Calculated properties

DFT (r2SCAN) predicts that H1 Si3 Sr5 (I4/mcm, tetragonal) has a principal EFG component V_zz at the H site of 0.07 ×10²¹ V/m², a quadrupole asymmetry parameter for hydrogen of 0.00, a magnitude of C_Q(H) of 0.0046 MHz and a highest pure quadrupole resonance frequency of hydrogen of 0.0034 MHz.

r2SCAN+rVV10 predicts that CrSiS3 (R-3) has a principal EFG component V_zz at the S site of 8.68 ×10²¹ V/m², a quadrupole asymmetry parameter for sulfur of 0.45, a magnitude of C_Q(S) of 14.6 MHz and a highest pure quadrupole resonance frequency of sulfur of 7.53 MHz.

r2SCAN+U+rVV10 gives Cl2 F2 Fe1 (Cmmm, orthorhombic) a principal EFG component V_zz at the F site of -7.59 ×10²¹ V/m² and a quadrupole asymmetry parameter for fluorine of 0.39.

DFT (r2SCAN) gives Au2 Ca5 Sn1 (I4/mcm, tetragonal) a principal EFG component V_zz at the Sn site of 2.07 ×10²¹ V/m² and a quadrupole asymmetry parameter for tin of 0.00.

DFT (r2SCAN) gives Al3 Si1 Sr2 (R3̄m, rhombohedral) a principal EFG component V_zz at the Sr site of -2.33 ×10²¹ V/m², a quadrupole asymmetry parameter for strontium of 0.00, a magnitude of C_Q(Sr) of 17.2 MHz, a highest pure quadrupole resonance frequency of strontium of 2.87 MHz, a principal EFG component V_zz at the Al site of 1.81 ×10²¹ V/m² and a quadrupole asymmetry parameter for aluminum of 0.60.

DFT (r2SCAN) gives Cu6 La1 Ni6 (Immm, orthorhombic) a principal EFG component V_zz at the La site of 0.36 ×10²¹ V/m², a quadrupole asymmetry parameter for lanthanum of 0.69, a magnitude of C_Q(La) of 1.80 MHz and a highest pure quadrupole resonance frequency of lanthanum of 0.367 MHz.

DFT (r2SCAN) gives Y3RhAl3Sn2 (P-62m) a principal EFG component V_zz at the Y site of 2.39 ×10²¹ V/m², a quadrupole asymmetry parameter for yttrium of 0.12, a principal EFG component V_zz at the Rh site of 2.30 ×10²¹ V/m², a quadrupole asymmetry parameter for rhodium of 0.00, a principal EFG component V_zz at the Al site of -2.77 ×10²¹ V/m² and a quadrupole asymmetry parameter for aluminum of 0.09.

DFT (r2SCAN) gives K3NaCu2F9 (P-3m1) a principal EFG component V_zz at the Na site of -0.51 ×10²¹ V/m², a quadrupole asymmetry parameter for sodium of 0.49, a magnitude of C_Q(Na) of 1.29 MHz, a highest pure quadrupole resonance frequency of sodium of 0.671 MHz, a principal EFG component V_zz at the Cu site of -13.6 ×10²¹ V/m² and a quadrupole asymmetry parameter for copper of 0.03.